{"compound": "Lu2AgSn", "space_group": "Fm-3m", "method": "PBEsol", "minimum optical phonon frequency ω_min at the Γ point (imaginary modes negative) [1/cm]": 75.59}